When Hf2Zr3Ni2 in C2/m is calculated with r2SCAN, the states at Fermi level with spin-orbit coupling is 0.95 per eV per atom and the cohesive energy with spin-orbit coupling is 5.66 eV/atom.
When ordered Ta₀.₅Nb₀.₅Fe in #123 is calculated with r2SCAN, the states at Fermi level with spin-orbit coupling is 0.72 per eV per atom and the cohesive energy with spin-orbit coupling is 5.77 eV/atom.
We ran r2SCAN on Y₂Pt₃AgGe₄ in #115 and found that its states at Fermi level with spin-orbit coupling is 0.43 per eV per atom.
We ran r2SCAN on Th₂Mn₂Ge₂C in #12 and found that its states at Fermi level with spin-orbit coupling is 0.36 per eV per atom.